RbYLuF7 [Amm2]
functional: r2SCAN+D3(BJ)
static dielectric constant ε0: 8.2

Mg2HfZrN4 [#10]
functional: PBEsol
remark: doubtful
static dielectric constant ε0: 46.7

Y2TeSeF2 [#12], +0.5% isotropic strain within the (010) plane
functional: PBEsol
remark: doubtful
static dielectric constant ε0: 20.8

AgAl3As2Te2 [P-4m2], -1.6% biaxial strain in the (100) plane
functional: r²SCAN
remark: doubtful
static dielectric constant ε0: 9.8

Na2LiS3 [Cm]
functional: r²SCAN
static dielectric constant ε0: 8.2

Ag2LiRhH6 [#225]
functional: r²SCAN
static dielectric constant ε0: 27.2

MgCaO2 [#166]
functional: LDA+U
static dielectric constant ε0: 12.6

In2AlGa3N6 [#1]
functional: PBEsol
remark: doubtful
static dielectric constant ε0: 11.5

LiNbO3-type zinc metagermanate, uniaxial [11-20] strain of -1%
functional: r²SCAN
static dielectric constant ε0: 17.6

Lu2In2GaN5 [#166]
functional: r²SCAN
static dielectric constant ε0: 44.2

Ba2Ag5LaSe5S [#8]
functional: PBEsol
remark: doubtful
static dielectric constant ε0: 15.8

Zn2SSe [#115], +1.6% isotropic strain within the (001) plane
functional: PBEsol
static dielectric constant ε0: 9.9

NaCa2CsCl6 [#146]
functional: r²SCAN
static dielectric constant ε0: 7.3

Sr3Sc2O6 [I4/mmm]
functional: PBEsol
static dielectric constant ε0: 29.2

CaMg3O2S2 [#5]
functional: PBEsol
static dielectric constant ε0: 11.7

RbNaTe [P4/nmm]
functional: PBEsol
static dielectric constant ε0: 8.5